First-principles data

* monoclinic Sn₂Ge₄Se₂TeS₃ [Cm]: HSE06 hybrid DFT (remark: doubtful: it relaxed to a cell whose proportions differ from the given one's by over 8%) average volume per atom 25 A^3/atom